{"formula": "MnNiCu", "sg": "I4mm", "xc": "HSE", "calculated band-gap energy [eV]": 0.00}
{"formula": "Pt5Rh", "sg": "C2/m, monoclinic", "xc": "HSEsol", "calculated band-gap energy [eV]": 0.00}
{"formula": "ordered Si0.75Sn0.25", "sg": "I4/mmm, tetragonal", "xc": "optB88-vdW", "calculated band-gap energy [eV]": 0.00}
{"formula": "HfPtPdCu", "sg": "I-4m2", "case": "+1.6% biaxial strain in the (001) plane", "xc": "r2SCAN+SOC", "calculated band-gap energy [eV]": 0.00}
{"formula": "HfKF5", "sg": "Immm, orthorhombic", "xc": "HSE", "calculated band-gap energy [eV]": 8.97}
{"formula": "Ga2In3N4As", "sg": "R3m, rhombohedral", "xc": "r2SCAN+SOC", "calculated band-gap energy [eV]": 0.00}
{"formula": "TlCuSSe", "sg": "I212121, orthorhombic", "xc": "HSE", "calculated band-gap energy [eV]": 0.00}
{"formula": "orthorhombic calcium stannate", "xc": "DD-PBE0", "calculated band-gap energy [eV]": 4.97, "experimental value": "optical gap = 4.44 eV (perovskite)"}
{"formula": "Mn2Hg2S3Te", "sg": "Pm, monoclinic", "case": "in the Pb2Mn2S3Te lattice", "xc": "PBEsol+DMFT", "calculated band-gap energy [eV]": 0.37}
{"formula": "Nb2Ba4O9", "sg": "P63/m, hexagonal", "xc": "DSH", "calculated band-gap energy [eV]": 6.70}
{"formula": "monoclinic WO3", "sg": "P21/c", "case": "at 5 GPa", "xc": "HISS+SOC", "calculated band-gap energy [eV]": 3.91, "experimental value": "WO3 (P21/c) at ambient pressure: band gap = 2.8 eV (approximate)"}
{"formula": "ZnLiRbS2", "sg": "I-4m2, tetragonal", "xc": "DFT-LDA", "calculated band-gap energy [eV]": 2.28}